DFT results

Calculations on a single In_Al defect 1.1 Å beneath the Al-terminated Al3Ti(110) surface with r²SCAN+rVV10 on rescaled rev-vdW-DF2 geometries (remark: the same calculation in rev-vdW-DF2 missed its lab check on pure metals; reference state: not fully relaxed) yield a segregation energy (from the like site 4.0 Å deep, negative if this site is favored) of -0.42 eV.
With RPBE//r²SCAN+rVV10, we obtain for the reaction O-AlMe(OiPr)* + H → O-AlMe* + iPrOH (ligand's removal by a hydrogen atom; following O-H* + AlMe2(OiPr) → O-AlMe(OiPr)* + CH4; the grafted Al is bonded to one O and one OH of the surface) on α-cristobalite SiO2(101) with 4.9 single Si-OH groups per nm² (1.63 nm² surface cell) (remark: not checked against measurements) an activation barrier (from the adsorbed state) of 0.68 eV, a transition-state energy (relative to the separated reactants) of 0.77 eV, a reverse barrier (from the adsorbed products) of 0.54 eV and an overall barrier (largest rise from any state to a later one, desorption included) of 0.77 eV.
With DD-r²SCAN, we obtain for Ir_Si in 4H-silicon carbide (Si_h site, net magnetic moment 0 μB when the charge is +1 and 1 μB when it is 0) (remark: such values missed their lab check) a relaxation energy (charge +1, from the geometry of charge 0) of 0.31 eV, a Huang Rhys factor (charge +1, from the geometry of charge 0) of 3.9, an effective phonon energy (charge +1, along the +1/0 configuration coordinate) of 70 meV, a relaxation energy (charge 0, from the geometry of charge +1) of 0.31 eV, a Huang Rhys factor (charge 0, from the geometry of charge +1) of 3.9 and an effective phonon energy (charge 0, along the +1/0 configuration coordinate) of 71 meV.
Calculations on adsorbed SiHN(CH3)2 on Si-terminated NiSi2(111) with r²SCAN+rVV10//rev-vdW-DF2 (remark: the same calculation in rev-vdW-DF2 missed its lab check) yield a formation energy (against CH4(g), NH3(g), SiH4(g) and H2(g)) of 0.81 eV.
With scalar-relativistic PBE0, we obtain for a single gas-phase pair of neutral Se and Kr atoms (pair energy minus the sum of the isolated-atom energies, lowest state found) (remark: not checked against measurements) an interaction energy (2.2 Å apart) of 1.470 eV, an interaction energy (2.4 Å apart) of 1.089 eV, an interaction energy (2.6 Å apart) of 0.686 eV, an interaction energy (2.8 Å apart) of 0.331 eV, an interaction energy (3 Å apart) of 0.153 eV and an interaction energy (3.25 Å apart) of 0.052 eV.
Calculations on a Zn atom (bonded to 4 O; 3.86 Å from the defect) at interstitial H (charge -1; as H on metal; nearest metals Zn at 1.7 Å, Zn at 1.7 Å, Zn at 1.8 Å, In at 2.9 Å and Zn at 3.3 Å) in amorphous InGaZnO_x (In/Ga/Zn molar ratio 5/1/6) with HSE06 on r²SCAN geometries (remark: such values missed their lab check; a learned potential made the glass; usually not the lowest form at this charge; includes a lasting rearrangement of the glass) yield a quadrupole coupling C_Q of ⁶⁷Zn of 28.4 MHz.
Calculations on La_Hf–V_O in m-hafnia (charge 0, spin 1/2, on the O site with 3 Hf at a mean 2.08 Å, about C1 symmetry, nucleus: O with 4 Hf at 2.15 to 2.29 Å, 2.17 Å from the atom with the most spin) with HSE06 yield a net p spin on the atom (in its PAW sphere) of 0.021 electrons.
With PBE0-D3(BJ)//ωB97X-D3(BJ), we obtain for the gas-phase dissociative ionization e⁻ + SnMe3(GeH3) → SnMe2(GeH3)⁺ + CH3 + 2 e⁻ (remark: not checked against measurements) a thermochemical threshold energy at 0 K of 9.23 eV.
Calculations on the reaction Al(CH3)* + H* → Al* + CH4* on Al-terminated θ-CuAl2(001) with harmonic transition-state theory on optB88-vdW//rev-vdW-DF2 (remark: the same calculation in rev-vdW-DF2 missed its lab check on barriers) yield a log10 of the backward rate constant in s⁻¹ (300 °C, per site at unit coverages) of -4.4.
Calculations on adsorbed (CH3)3CN on Mo(110) with preadsorbed Cl at 7.1 atoms/nm² (surface cell area 1.12 nm²) with RPBE//rev-vdW-DF2 (remark: the same calculation in rev-vdW-DF2 missed its lab check on clean surfaces) yield a formation energy (against CH4(g), NH3(g) and H2(g)) of 4.43 eV and a change in adsorption energy from the clean surface (positive if weaker) of 1.91 eV.
Calculations on aqueous [Pd(OH)4(H2O)2] (octahedral, singlet) with ωB97M-V/SMD//B3LYP-D4 with no outer waters yield a lowest Wiberg bond order from Pd to hydroxide of 0.45, a highest Wiberg bond order from Pd to hydroxide of 0.61, a lowest Wiberg bond order from Pd to water of 0.21 and a highest Wiberg bond order from Pd to water of 0.22.
Calculations on a bilayer of MoSSe (Se-Mo-S from the bottom) on MoSe2 in AbA AbA stacking (stacking listed bottom to top, anions in uppercase, layers strained to a common in-plane lattice constant) with HSE06-D3(BJ) on r²SCAN+rVV10 geometries (remark: not checked against measurements; sensitive to the layer spacing, which this method didn't relax) yield an energy relative to AbA BcB stacking of 128.35 meV per unit cell.
With PBEsol ΔSCF on HSE06 geometries, we obtain for an O atom (bonded to 1 Si at 1.59 Å and 1 Hf at 2.10 Å with an angle of 127°; 0.6 Å into the amorphous HfO2 from the interface) in a stack of a-HfO2-coated a-SiO2 (remark: atoms' shifts narrowly missed their lab check; one small model of the interface) a core-level O 1s binding-energy shift (relative to the mean line inside the amorphous HfO2) of 0.11 eV, an initial-state part of the O 1s shift (relative to the mean line inside the amorphous HfO2) of -0.51 eV and a final-state (screening) part of the O 1s shift (relative to the mean line inside the amorphous HfO2) of 0.62 eV.
With ωB97M-V//ωB97X-D3(BJ), we obtain for the gas-phase dissociative electron attachment e⁻ + ScEtCl2 → ScEtCl⁻ + Cl (remark: not checked against measurements) a thermochemical threshold energy at 0 K of 4.41 eV.
Calculations on the gas-phase dissociative electron attachment e⁻ + Ru(CO)4(NH3) → Ru(CO)4⁻ + NH3 with B2GP-PLYP-D3(BJ)//ωB97X-D3(BJ) (remark: not checked against measurements) yield a thermochemical threshold energy at 0 K of -1.04 eV.
With PBEsol with a finer k-mesh on r²SCAN+rVV10 geometries, we obtain for (001)-oriented polar orthorhombic HfO2 (space group Pca2_1) between short-circuited (110)-oriented molybdenum electrodes (abrupt single-domain model, 8 cation planes across the film, bcc Mo lattice-matched to the film by strain, cubic fluorite as the polarization reference) (remark: the same calculation in HSE06 missed its lab check) an electron barrier (interface that the polarization points away from) of 1.75 eV, an electron barrier (interface that the polarization points toward) of 1.98 eV, a hole barrier (interface that the polarization points away from) of 2.65 eV and a hole barrier (interface that the polarization points toward) of 2.42 eV.
With rev-vdW-DF2 on r²SCAN+rVV10 geometries, we obtain for the reaction Si-O + HCl → Si-Cl + H-O of one molecule with one Si-O bond in organosilicate glass (SiCOH) with one methyl group to each Si (modelled as Si22C22O33H66) (at one 1.63 Å bond picked as typical, with the attacked Si bonded to 3 O and 1 C, and the leaving O to 2 Si at an angle of 145° to the bond) (remark: barely checked against measurements; the glass is a bond-switching model; probably about 0.2 eV too low, to judge by coupled cluster on molecules) a transition-state energy (relative to the free gas and the empty glass) of 1.21 eV and an activation barrier (from the molecule's lowest state beside the bond) of 1.71 eV.
Calculations on a C atom (in C2H6AlO3; bonded to 3 H and Al) of the adsorbed product of the step O-AlMe2* + O3 → O-AlMe(CH2-OOOH)* (earlier: AlMe3 monomer binds at O-H and loses Me as CH4) on hydroxylated α-Al2O3(0001) (15.3 bridging OH/nm²) (coverage 0.73 × 10¹⁴ cm⁻²) with HSE06 ΔSCF on r²SCAN+rVV10 geometries (remark: its lab check passed, but had no case like this; the product may have lower forms) yield a core-level C 1s binding energy (from the vacuum level of the adsorbate-free surface, calibrated to one measured line) of 287.45 eV.
With PBE0-D3(BJ), we obtain for the gas-phase reaction Zr(MeCp)(OtBu)3 → Zr(MeCp)(OtBu)2 + OtBu a Zr-O distance to the leaving ligand in the reactant of 1.937 Å, a total Wiberg-Mayer bond order to the leaving ligand of 0.95, a relaxed force constant of the bond that breaks of 302 N/m, a Bader charge on the leaving ligand in the reactant of -0.66 e and an electronic dissociation energy to unrelaxed fragments of 492 kJ/mol.
Calculations on the etch step (*Si)GeH3 → *SiH + GeH2(g) (GeH2 leaving) on H-terminated Si(111) with one H per top-layer Si atom (1.15 nm² surface cell) with ωB97M-V//r²SCAN+rVV10 with a CCSD(T) cluster correction (remark: r2SCAN+rVV10 missed its lab check on desorption) yield a reaction energy (to the separated products) of 2.13 eV.
Calculations on the CH3CH(CH2)CH3 adlayer on the Al-terminated Al3Ta(110) surface (surface cell area 1.4 nm²) with rev-vdW-DF2 (remark: not checked against measurements) yield a mean formation energy per adsorbate (0.7 per nm², against CH4(g) and H2(g)) of 2.12 eV, a mean formation energy per adsorbate (1.4 per nm², against CH4(g) and H2(g)) of 2.05 eV, a mean formation energy per adsorbate (2.2 per nm², against CH4(g) and H2(g)) of 2.09 eV, a mean formation energy per adsorbate (2.9 per nm², against CH4(g) and H2(g)) of 2.08 eV, a mean formation energy per adsorbate (3.6 per nm², against CH4(g) and H2(g)) of 2.10 eV and a mean formation energy per adsorbate (4.3 per nm², against CH4(g) and H2(g)) of 2.17 eV.
With RPBE//rev-vdW-DF2, we obtain for IrCl(CO)3* + SiI3* → Ir(CO)3* + SiClI3* on the Si-terminated IrSi(011) surface (b < a < c) (remark: further bonds break past the saddle) an activation barrier from the separately adsorbed reactants of 1.50 eV.
Calculations on tin substituted for nickel at the (110) twin boundary in MnP-structured NiSi (A = 0.68 nm² per solute) with PBEsol (remark: not checked against measurements) yield a segregation energy from a substitutional site in bulk NiSi (negative if bound) (most stable site) of -0.77 eV.
Calculations on a surface Ti atom (bonded to 6 N; 3.4 Å below the surface's top heavy atom; one of 12 alike) of TiN(111), with a full layer of O in the places of the next N with RPBE ΔSCF on r²SCAN+rVV10 geometries (remark: its lab check passed, but had no case like this; an idealized termination) yield a core-level Ti 2p3/2 binding-energy shift (relative to the substrate's own line) of -0.07 eV.